Computed values

PBEsol gives LaGeTaO6 [P-31c] an E_f of -2.7 eV per atom. optB88-vdW predicts that MgPtPd2 [P4/mmm] has an E_f of -0.5 eV per atom. r2SCAN gives SrCoSi6 [P4/mmm] an E_f of -0.1 eV per atom. LDA predicts that V3Ag4 [P6/mmm] has an E_f of 0.3 eV per atom. optB88-vdW predicts that Y2Mn2CoCuGe4 [C222] (remark: doubtful: it includes the strain energy of another functional's geometry) has an E_f of -0.5 eV per atom. Experimentally, In2Te3 (F-43m) has a formation enthalpy of -45.8 kcal/mol (298 K). PET-MAD-S 1.6 (machine-learned potential) predicts that In2Te3 [R-3c] has an E_f of -0.3 eV per atom. When Hg2WO4 (phase not stated) is measured, the formation enthalpy is -958 kJ/mol, or -1.42 eV/atom (298 K). r2SCAN predicts that Hg2WO4 [C2/c] has an E_f of -1.5 eV per atom. PBEsol+D3(BJ) gives In2Ga2PAs3 [Pmm2] an E_f of -0.2 eV per atom. SevenNet-l3i5 (machine-learned potential) gives TiWTaC3 [Imm2] an E_f of -0.5 eV per atom. r²SCAN+D3(BJ)-ATM gives MgAl2Se3S [Cm] an E_f of -1.2 eV per atom. PBEsol gives Rh2AgIn [P4/mmm] an E_f of 0.0 eV per atom. rev-vdW-DF2 predicts that LuOI [P4/nmm] has an E_f of -2.9 eV per atom.